DFT results

Calculations on Hf$_3$P$_4$ in C2/m with SOGGA11 yield a density of states N(E) averaged over approximately E$_F$ ± 0.2 eV of 0.171 states/eV per atom.